DFT results

| Compound | Space group | System | measured | Theory | Remark | Result |
|---|---|---|---|---|---|---|
| Hf2 In1 O7 Y1 | Imma, orthorhombic | - | - | PBEsol | - | frequency of the lowest Γ-point optical mode (negative values denote imaginary frequencies) -111.8 cm⁻¹ |
| Co2 Ni3 Pt5 Si5 | R3m, rhombohedral | - | - | PET-OMat-S (machine-learned potential) | - | frequency of the lowest Γ-point optical mode (negative values denote imaginary frequencies) 27.89 cm⁻¹ |
| FeGeAl | I4mm | - | - | PET-OMat-S (machine-learned potential) | - | frequency of the lowest Γ-point optical mode (negative values denote imaginary frequencies) 195.9 cm⁻¹ |
| Ba2 Mg1 O6 Rh1 | Fm-3m, cubic | - | - | SevenNet-l3i5 (machine-learned potential) | not the ground state | frequency of the lowest Γ-point optical mode (negative values denote imaginary frequencies) 110.5 cm⁻¹ |
| Ge2 Hf1 Ni4 Si2 Zr2 | Immm, orthorhombic | - | - | PBEsol | - | frequency of the lowest Γ-point optical mode (negative values denote imaginary frequencies) 93.42 cm⁻¹ |
| Ag8 Cd1 | I4/mmm, tetragonal | - | - | PBEsol | - | frequency of the lowest Γ-point optical mode (negative values denote imaginary frequencies) 94.00 cm⁻¹ |
| ZnAg2SiTe3S | P1 | - | - | PET-OMat-S (machine-learned potential) | - | frequency of the lowest Γ-point optical mode (negative values denote imaginary frequencies) 23.59 cm⁻¹ |
| V7Sn | I4/mmm | - | - | PBEsol | - | frequency of the lowest Γ-point optical mode (negative values denote imaginary frequencies) 112.8 cm⁻¹ |
| PdNiCuSn | Pmmm | +3.6% shear strain between [001] and [010] | - | PBEsol | - | frequency of the lowest Γ-point optical mode (negative values denote imaginary frequencies) 113.6 cm⁻¹ |
| Ca1 F6 W1 | Fm-3m, cubic | - | - | PET-OMat-S (machine-learned potential) | - | frequency of the lowest Γ-point optical mode (negative values denote imaginary frequencies) 28.33 cm⁻¹ |
| Cu3 Pt2 Ti5 | P3m1, trigonal | - | - | PET-OMat-S (machine-learned potential) | - | frequency of the lowest Γ-point optical mode (negative values denote imaginary frequencies) 26.74 cm⁻¹ |
| Al3 Cu4 | R3, rhombohedral | - | - | EAM (force field) | - | frequency of the lowest Γ-point optical mode (negative values denote imaginary frequencies) 133.9 cm⁻¹ |
| Ge2 Hf1 O8 Zr1 | P-42m, tetragonal | - | - | SevenNet-l3i5 (machine-learned potential) | - | frequency of the lowest Γ-point optical mode (negative values denote imaginary frequencies) -263.4 cm⁻¹ |
| Ni1 Ru2 Sn1 | P4/mmm, tetragonal | - | - | HSE06 | - | frequency of the lowest Γ-point optical mode (negative values denote imaginary frequencies) 86.55 cm⁻¹ |
| Co1 Pt4 Ru2 Ti1 | P4/mmm, tetragonal | - | - | PBEsol | not the ground state | frequency of the lowest Γ-point optical mode (negative values denote imaginary frequencies) 89.27 cm⁻¹ |
| zinc orthosilicate (Zn2SiO4) | I4/mmm, tetragonal | - | Zn2SiO4 (willemite, R-3): refractive index = 1.691 (at 589 nm), size of the birefringence = 0.03 (at 589 nm) | PBEsol | - | frequency of the lowest Γ-point optical mode (negative values denote imaginary frequencies) -180.7 cm⁻¹; average ε_∞ 4.611; direction-averaged n(0) 2.147; birefringence n_∥ − n_⊥ relative to the optic axis -0.050 |
| C1 Ge3 Pb4 | P3m1, trigonal | - | - | SevenNet-l3i5 (machine-learned potential) | doubtful: it relaxed to a cell whose proportions differ from the given one's by over 8% | frequency of the lowest Γ-point optical mode (negative values denote imaginary frequencies) 15.14 cm⁻¹ |
| C14H8N2 | P2_1, monoclinic | under an applied pressure of 3 GPa | - | rVV10 | doubtful: this method may have relaxed the cell to another structure than the given one | frequency of the lowest Γ-point optical mode (negative values denote imaginary frequencies) 36.59 cm⁻¹ |
| ordered Ge0.2Si0.8C | P3m1, trigonal | - | - | PET-MAD-S 1.6 (machine-learned potential) | - | frequency of the lowest Γ-point optical mode (negative values denote imaginary frequencies) 133.3 cm⁻¹ |
| Cr1 P8 V1 | C2, monoclinic | - | - | PET-OMat-S (machine-learned potential) | - | frequency of the lowest Γ-point optical mode (negative values denote imaginary frequencies) 144.4 cm⁻¹ |
| Ta3NbSn2S12 | P1 | - | - | MACE-MPA-0 (machine-learned potential) | - | frequency of the lowest Γ-point optical mode (negative values denote imaginary frequencies) 26.52 cm⁻¹ |
| Al4 Co2 Ni1 | R-3m, rhombohedral | - | - | PBEsol | - | frequency of the lowest Γ-point optical mode (negative values denote imaginary frequencies) 147.9 cm⁻¹ |
| Ag2 Ba3 P4 | C2/m, monoclinic | - | - | HSE06 | - | frequency of the lowest Γ-point optical mode (negative values denote imaginary frequencies) 20.01 cm⁻¹ |
| La4Zn2In | R-3m | - | - | PET-MAD-S 1.6 (machine-learned potential) | - | frequency of the lowest Γ-point optical mode (negative values denote imaginary frequencies) 37.64 cm⁻¹ |